Computed values

PBE predicts that hexagonal boron monophosphide (#194) has a calculated energy band gap of 0.00 eV. Experiment gives BP (phase not stated) a band gap of 2.1 eV (indirect, approximate).
PET-OMat-S (machine-learned potential) gives trigonal Nb₂CN (#156) (uniaxial [11̄00] strain of +1.2%) an E_strained − E_unstrained of 0.916 meV/atom and a uniaxial stress σ (positive in tension) of 1.436 GPa.
r2SCAN gives Sc5BN6 (P3m1) (remark: doubtful) an orientationally averaged effective hole mass (harmonic average) of 3.099 m_0.
PBE predicts that InBP2 (R3m) (+2.4% biaxial strain in the (0001) plane, other dimensions held) has an E_strained − E_unstrained of 10.15 meV/atom and an average in-plane stress (σ_xx + σ_yy)/2 (tensile > 0) of 3.601 GPa.